Simulation summary

compound & case & functional & remark & interstitial-solute segregation energy to the TiSi$_{2}$ fracture surface from bulk TiSi$_{2}$ (negative for favorable segregation) [eV] \\
\hline
interstitial B at the metastable form of the coincidence interface of C54 TiSi2(001) with N-terminated TiN(111) & one solute atom per 1.38 nm², matched at 7:19 surface cells, rotated by 4.2°, TiN strained by -3.1% and -3.6%, with a the shortest axis and c the longest & r²SCAN & not checked against measurements; an idealized interface, with no sites tried inside the TiN; the clean interface may be only metastable; the fracture surfaces are metastable; may depend strongly on the coverage; the host has moments that may be an artifact; the conductor would break within itself first & -1.45 \\